Computed values

PET-MAD-S 1.6 (machine-learned potential) run on CuTlSeS (No. 81) finished: bulk modulus = 62 GPa
PBEsol run on SrRh2SiGe (P4/nmm) finished: bulk modulus = 127 GPa
PBEsol run on SrNbNO2 (P4/mmm) finished: bulk modulus = 196 GPa
PET-OMat-S (machine-learned potential) run on HfCr2In (No. 123) (remark: not the ground state) finished: bulk modulus = 105 GPa
rVV10 run on Ti2Br5F (Amm2) finished: bulk modulus = 16 GPa
r2SCAN run on KTaO2 (No. 194) finished: bulk modulus = 163 GPa
MACE-MPA-0 (machine-learned potential) run on Sc2MnNi2 (No. 71) (remark: not the ground state) finished: bulk modulus = 99 GPa
PET-MAD-S 1.6 (machine-learned potential) run on Cs2AgRhF6 (No. 225) finished: bulk modulus = 53 GPa
SevenNet-0 (machine-learned potential) run on Zn3Mn3Se2Te4 (No. 156) finished: bulk modulus = 43 GPa
r2SCAN run on Cs2NiTeO6 (No. 164), on the lattice of Cs2PdTeO6 finished: bulk modulus = 31 GPa
PBEsol run on WPd3 (No. 223) finished: bulk modulus = 252 GPa
PET-MAD-S 1.6 (machine-learned potential) run on WNb2Ge2Si4 (C2/m) finished: bulk modulus = 160 GPa